DFT results

## beta-Ga2O3 (C2/m), Li on Ga's site next to Ti on Ga's site, charge +1, spin 1, on the Ga site with 4 O at a mean 1.84 Å and the Ga site with 6 O at a mean 2.00 Å, about C1 symmetry, nucleus: Li with 4 O at 1.84 to 1.95 Å, part of the defect, 1.93 Å from the atom with the most spin
DFT-HSE06 results
isotropic ⁷Li hyperfine coupling a: -2.91 MHz
axial ⁷Li hyperfine coupling b (A∥ = a + 2b): -1.20 MHz
quadrupole coupling eQVzz/h of ⁷Li: 0.16 MHz
net spin on the atom (in its Voronoi cell): -0.006 electrons
net s spin on the atom (in its PAW sphere): -0.001 electrons
net p spin on the atom (in its PAW sphere): -0.002 electrons

## 2H-AlN, Sc–Li complex (Sc_Al–Li_Al), charge 0, spin 1, about Cs symmetry, nucleus: Li with 4 N at 1.91 to 2.16 Å, part of the defect, 2.15 Å from the atom with the most spin
DD-PBE0 on HSE06 geometries results
isotropic ⁷Li hyperfine coupling a: -4.52 MHz
axial ⁷Li hyperfine coupling b (A∥ = a + 2b): -1.57 MHz
quadrupole coupling eQVzz/h of ⁷Li: 0.33 MHz
net spin on the atom (in its Voronoi cell): 0.067 electrons